{"compound": "niobium mononitride (NbN)", "space_group": "Fm-3m", "system": "uniaxial tension along [111] superimposed on a constant hydrostatic pressure of 4 GPa, other stress components relaxed, stress and strain relative to the hydrostatic state", "method": "r2SCAN meta-GGA", "remark": "in r2SCAN the structure is unstable, or nearly so, even before it's strained", "ΔH at tensile strain ε = 30% [meV atom⁻¹]": 553.4, "ΔH at tensile strain ε = 32.5% [meV atom⁻¹]": 661.4, "ΔH at tensile strain ε = 35% [meV atom⁻¹]": 778.0, "ΔH at tensile strain ε = 37.5% [meV atom⁻¹]": 902.5, "ΔH at tensile strain ε = 40% [meV atom⁻¹]": 1033.8, "ΔH at tensile strain ε = 42.5% [meV atom⁻¹]": 1170.6}